1. CaSiGe (P3m1, trigonal): r²SCAN (remark: doubtful: it includes the strain energy of another functional's geometry) excess enthalpy over a mechanical mixture of P3̄m1 CaGe₂ and P3̄m1 CaSi₂ 14.33 meV atom⁻¹